Computed values

We ran MACE-MPA-0 (machine-learned potential) on ordered Ba0.25Ca0.75Se (space group Cmmm) and found that its lowest Γ-point phonon frequency excluding acoustic modes (imaginary reported as negative) is 65.14 cm⁻¹.